Task: estimate the r2SCAN result for the (100) face of magnesium niobium sulfide (MgNb2S4) (Pnnm, orthorhombic) (terminated by a half layer of MgNb2 over 2 S, 2 S, MgNb2 and 2 S).
Answer: mean of the two principal surface stresses (tension positive) 0.1 N/m

Q: What does r2SCAN give for the (001) face of stannite copper manganese tin selenide (terminated by a half layer of Cu over 2 Se, pattern: 2 of 2 that end so)?
A: The mean of the two principal surface stresses (tension positive) is 0.0 N/m.

Task: estimate the r2SCAN result for the (101) face of Sc6MgIn intermetallic (P4/mmm, tetragonal) (terminated by a half layer of ScMg over 2 Sc).
Answer: mean of the two principal surface stresses (tension positive) 1.1 N/m

Task: estimate the r2SCAN result for the (001) face of calcium gold nitride (Ca2AuN) (Cmcm, orthorhombic) (terminated by Ca2AuN over Ca2AuN).
Answer: mean of the two principal surface stresses (tension positive) 1.0 N/m

Q: What does r2SCAN give for the (11-2) surface of Ag2NiO2 (C2/m) (ending in AgO over Ni)?
A: The mean of the two principal surface stresses (tension positive) is 2.5 N/m.

Task: estimate the r2SCAN result for the (110) face of Cr2GeS4 (Fd-3m, cubic) (terminated by a half layer of Cr over S).
Answer: mean of the two principal surface stresses (tension positive) 1.5 N/m

Q: What does r2SCAN give for the (101) face of yttrium copper germanide (YCu2Ge2) (I4/mmm, tetragonal) (terminated by a half layer of Y over Cu)?
A: The mean of the two principal surface stresses (tension positive) is 0.7 N/m.

Q: What does r2SCAN give for the (10-10) face of U2Ti intermetallic (P6/mmm, hexagonal) (terminated by U over Ti)?
A: The mean of the two principal surface stresses (tension positive) is 1.6 N/m.

Q: What does r2SCAN give for the (11-20) surface of V3AsTe3 (P63/m) (ending in Te over Te, VTe and V)?
A: The mean of the two principal surface stresses (tension positive) is 0.3 N/m.

Q: What does r2SCAN give for the (110) face of body-centered cubic zirconium (terminated by Zr over Zr)?
A: The mean of the two principal surface stresses (tension positive) is 1.8 N/m.

Q: What does r2SCAN+rVV10 give for the (0001) face of CaAl2Si2-type As2BaMg2 (terminated by Mg over As)?
A: The mean of the two principal surface stresses (tension positive) is 0.8 N/m.

Task: estimate the r2SCAN result for the (001) face of hafnium germanide (Hf3Ge) (P42/n, tetragonal) (terminated by Ge (out of HfGe) over Hf (out of HfGe), Hf, 2 Hf, Hf and HfGe).
Answer: mean of the two principal surface stresses (tension positive) 2.0 N/m